Simulation summary

When monoclinic Ag2In2GeS6 [No. 9] is calculated with perturbation theory (r²SCAN), the high-frequency dielectric constant used as input to AMSET is 6.0.

When cubic TiAl3 is calculated with linear response in r²SCAN, the EPC constant λ (r2SCAN, SOC-corrected where applicable) is 0.33.

We ran r2SCAN on orthorhombic Y2AsO [No. 59] and found that its ρλ product is 36.4 10⁻¹⁶ Ω m², its resistivity × electron MFP, best axis is 16.8 10⁻¹⁶ Ω m² and its spin polarization of the current (negative for minority spin) is 0.00 %.

When tetragonal AgReF6 [No. 132] is calculated with r2SCAN, the mean atomic volume is 14.5 Å³/atom.

We ran r2SCAN on orthorhombic PdAu2Ga3 [No. 26] and found that its mean atomic volume is 16.8 Å³/atom.

We ran r²SCAN+U on monoclinic Mg2Mn(PO4)2 [No. 14] and found that its enthalpy of formation is -2.77 eV/atom.

We ran Boltzmann equation in r²SCAN on tetragonal CuHg2BSe4 [No. 121] (temperature: 300) and found that its mean fractional phonon linewidth ⟨Γ/ω⟩ at T = 300 K from r²SCAN is 8.6 %.

When ilmenite-type NaNbO3 [No. 148] is calculated with a model fitted to full electron-phonon transport (PBEsol, on bands fitted to HSE06's), the maximum p-type power factor (direction-averaged, from a model fitted to full matrix elements) is 9.8 μW/(cm K²).

When trigonal Zr3Te4S2 [No. 156] is calculated with Boltzmann equation in r²SCAN+rVV10 (remark: without scattering by electrons; metallic, and in good metals electrons carry most of the heat; the lattice part leaves out scattering by electrons, so may be too high), the r2SCAN Boltzmann-transport lattice thermal conductivity anisotropy (highest/lowest direction) at 300 K is 14.63 and the smallest principal value of the lattice thermal conductivity tensor at 300 K from r²SCAN with van der Waals interactions is 0.73 W/(m K).

When spinel Mg2GeO4 (temperature: 300, mass of: Ge, mass: 28.1) is calculated with Boltzmann equation in r²SCAN, with Ge's mass set to 28.1, the coherence fraction κC/(κP + κC) at 300 K from r2SCAN BTE calculations with one element's mass modified is 2.24 %, the four-phonon scattering fraction for heat-carrying modes at 300 K from the Boltzmann transport equation with r2SCAN and an altered atomic mass for one element is 3.7 %, the phonon mean free path at 50% cumulative lattice thermal conductivity at 300 K (BTE, r2SCAN, one element's mass changed) is 77.0 nm, the r2SCAN phonon thermal conductivity in the a direction at 300 K from Boltzmann transport theory with one element's mass artificially altered is 42.43 W/(m K), the b-direction κph at 300 K from the Peierls–Boltzmann equation at the r²SCAN level, with one element assigned a different atomic mass is 42.43 W/(m K) and the phonon thermal conductivity in the c direction at 300 K from the BTE with r2SCAN force constants and one element assigned a different mass is 42.43 W/(m K).

We ran strained cells' levels (r²SCAN, without spin-orbit coupling) on LN-type ZnTiO3 and found that its valence-band deformation potential is 1.0 eV.

When trigonal Na3V3O8 [No. 147] is calculated with r²SCAN+U, the density is 3.31 g/cm^3 and the ΔE vs. competing phases is 26 meV/atom.

We ran r2SCAN on rock-salt YAs [No. 225] and found that its √⟨v_F²⟩ is 6.02 10⁵ m/s, its plasma frequency for light polarized along a is 1.72 eV, its plasma frequency along the b axis is 1.72 eV and its plasma frequency ωp along c is 1.72 eV.

When YNiRh2Si2 [Imma] is calculated with phonons alone in r²SCAN, at 300 K, the conduction-electron mean free path at 300 K calculated with r2SCAN plus any correction for spin-orbit interaction is 12.5 nm and the phonon-limited electrical resistivity at 300 K is 21.13 μΩ cm.

When Zr2MoPd [Fm-3m] is calculated with r2SCAN, the incompressibility is 159 GPa.

When orthorhombic Cd4SeS3 [No. 31] is calculated with r2SCAN, the calculated lowest direct bandgap is 1.48 eV.

We ran DD-r²SCANH with spin-orbit coupling on tetragonal Cu2BeSiS4 [No. 121] and found that its calculated electronic band gap is 2.91 eV.

We ran r2SCAN on orthorhombic Cd3Se2S [No. 36] and found that its enthalpy of formation is -0.78 eV/atom.

When orthorhombic ZnGeAsP [No. 24] is calculated with an optimally tuned hybrid (PBE-based, with a spin-orbit correction), the excess of the minimum direct energy gap over Eg as predicted by the optimally tuned hybrid is 0.05 eV.

When rhombohedral Pd4In3 [No. 148] is calculated with r²SCAN, with independent particles, the k (film, λ = 365 nm) is 2.03 and the film n at 365 nm is 2.01.

We ran r2SCAN on orthorhombic RuGa2 [No. 70] and found that its incompressibility is 180 GPa.

We ran r2SCAN on cubic Sc4Ir7Ge6 [No. 229] and found that its intrinsic resistivity at 300 K is 54.5 μΩ cm.

We ran r²SCAN+rVV10 on monoclinic Li2Sn2S3 [No. 12] and found that its density is 3.49 g/cm^3, its ΔE vs. competing phases is 65 meV/atom and its E_coh is 3.65 eV/atom.

We ran r2SCAN on NdAsO4 [I41/a] and found that its incompressibility is 149 GPa.

We ran r²SCAN+rVV10 on orthorhombic PdIn3Sn [No. 20] (spin-unpolarized) and found that its density is 7.84 g/cm^3, its E_coh is 3.42 eV/atom and its density of states at the Fermi energy is 0.327 per eV per atom.

We ran HSE06 with spin-orbit coupling where it matters, over all directions on CuAu-I ordered InGaAs2 and found that its effective mass of electrons is 0.04 m0.

We ran r²SCAN+rVV10 on monoclinic Y5Te8 [No. 12] and found that its net magnetic moment μ is 0.00 μB/atom.

When monoclinic Zn2CoTa2O8 [No. 15] is calculated with HSE06, the mean atomic volume is 11.3 Å³/atom.

We ran AMSET without the carriers' screening of phonons (r²SCAN's bands fitted to HSE06's, with spin-orbit coupling) on tetragonal MgSb2O6 [No. 136] and found that its POP share of the total electron scattering rate at 900 K (pure crystal) is 97 %, its thermoelectric power factor (PF) anisotropy ratio, best/worst axis, with electron doping optimised for the best axis (AMSET, T = 900 K) is 1.1, its peak n-type thermoelectric power factor S²σ at 900 K along the most favorable axis, from AMSET is 2.8 μW/(cm K²), its electrical conductivity σ calculated with AMSET for 10¹⁹ cm⁻³ electron doping at 900 K is 24 S/cm and its electron drift mobility μ computed using AMSET at a carrier density of 10¹⁹ cm⁻³ and 900 K is 15 cm²/Vs.

We ran AMSET without the carriers' screening of phonons (r²SCAN's bands fitted to HSE06's, with spin-orbit coupling) on cubic Zr3Ni3Sb4 [No. 220] and found that its POP share of the total electron scattering rate at 600 K (pure crystal) is 97 %, its thermoelectric power factor (PF) anisotropy ratio, best/worst axis, with electron doping optimised for the best axis (AMSET, T = 600 K) is 1.0, its peak n-type thermoelectric power factor S²σ at 600 K along the most favorable axis, from AMSET is 36.0 μW/(cm K²), its electrical conductivity σ calculated with AMSET for 10¹⁹ cm⁻³ electron doping at 600 K is 216 S/cm and its electron drift mobility μ computed using AMSET at a carrier density of 10¹⁹ cm⁻³ and 600 K is 135 cm²/Vs.

We ran r2SCAN on monoclinic CaCu2SiSeS3 [No. 8] and found that its mean atomic volume is 20.4 Å³/atom.

We ran perturbation theory (r²SCAN) on GaO [Imm2] and found that its high-frequency dielectric constant used as input to AMSET is 4.1.